Within PBEsol on r²SCAN+rVV10 geometries, a free-standing (-111) slab of monoclinic (P21/c) Hf0.5Zr0.5O2 with 6 cation layers (Hf and Zr in alternate planes, with 2 H2O taken up on each face, doped with 1 Ge for Hf per 44 Å² cell, dopants in the outermost cation layer at the face with the higher vacuum level before doping) (remark: not checked against measurements; includes a lasting rearrangement of the host) is found to have a ΔE_sol(Ge) (rutile GeO2 in, monoclinic HfO2 out) of 0.463 eV per Ge.
Within DLPNO-CCSD(T)/CBS//B3LYP-D4 plus ωB97M-V/SMD solvation, Si-N bond cleavage in SiH(OH)2-NHSiH3 (silicon nitride cluster model) by HO2⁻ in water, O-O bond of HO2⁻ retained (3 further explicit waters, etchant at 1 mol/L, associative path) (remark: this method missed its lab check) is found to have a ΔG(separated reactants → product complex) at 25 °C of -26.1 kJ/mol.